Computed values

With r2SCAN+rVV10, we obtain for C₃₆H₃₄CoN₂O₆ in P1̄, no. 2 a Pugh's ductility index (B/G) of 2.09, a longitudinal sound velocity of 4.10 km s⁻¹, a transverse elastic wave velocity v_t of 2.22 km s⁻¹, a mean sound velocity v_m of 2.47 km s⁻¹, a Debye temperature of 349 K and a minimum lattice thermal conductivity of 1.1 W/m-K.